Simulation summary

We ran PBEsol on HSE06 geometries on an O vacancy (charge 0; 2.5 Å into the amorphous SiO2 from the interface; nearest its centre are Si at 1.2 Å, Si at 1.5 Å and O at 1.9 Å) in a stack of SiO2 layer on the (111) surface of silicon (remark: atoms' shifts narrowly missed their lab check; one small model of the interface) and found that its initial-state O 1s core-level shift (CLS) in binding energy due to the defect for a single atom at 2.5 Å from its centre (higher in value of 2 inequivalent sites there) is 0.08 eV, its defect-induced O 1s core-level binding-energy shift without final-state effects, for an individual atom 2.8 Å from the defect centre is -0.03 eV, its defect-induced Si 2p core-level binding-energy shift without final-state effects, for an individual atom 3.4 Å from the defect centre is 0.03 eV, its defect-induced O 1s core-level binding-energy shift without final-state effects, for an individual atom 3.4 Å from the defect centre is 0.07 eV, its defect-induced O 1s core-level binding-energy shift without final-state effects, for an individual atom 3.7 Å from the defect centre is 0.04 eV and its initial-state ΔBE(Si 2p) due to the defect (avg. of 2 atoms, lower ΔBE of 2 site types 3.8 Å from defect center) is -0.02 eV.